B3LYP-D4/C-PCM with no outer waters run on [Sn(H2PO4)2(H2O)] in aqueous solution, distorted trigonal pyramidal, singlet, ligand bound by 2 phosphoryl O, protonated at phosphoryl O ×4; ligand, in any protonation state: phosphate finished: shortest Sn–O bond length to the ligand's phosphoryl O atoms = 2.160 angstrom, longest Sn–phosphoryl O bond length = 2.179 angstrom, distance between tin and the coordinated water oxygen = 2.338 angstrom